First-principles data

Within PET-OMAD-S+D3(BJ) (machine-learned potential), Li2TiI6 (space group R-3) is found to have a B<sub>0</sub> of 23 GPa.
Al<sub>6</sub>Cu<sub>2</sub>RuFe<sub>3</sub> (space group I4mm, no. 107) was studied in PET-OMat-S (machine-learned potential), where its B<sub>0</sub> equals 152 GPa.
Within SevenNet-0 (machine-learned potential), VGa3 (space group I4/mmm) is found to have a B<sub>0</sub> of 115 GPa.
Within PET-OMat-S (machine-learned potential), Cd<sub>2</sub>SnTe<sub>3</sub> (space group Ama2, no. 40) is found to have a B<sub>0</sub> of 43 GPa.